Simulation summary

compound & system & theory & remark & optical effective mass (undoped host with as many electrons in jellium) [m_e] & unscreened plasma energy (undoped host with as many electrons in jellium) [eV] \\
\hline
bulk GaP (F-43m) in which Si substitutes for 6.25% of the Ga (N_Si = 1.5×10²¹ cm⁻³) & neutral dopants in a periodic supercell, undoped r2SCAN lattice parameters, without SOC & TASK on r2SCAN geometries & the same calculation in HSE06 missed its lab check; the sampled k-points may miss some valleys & 0.395 & 2.32 \\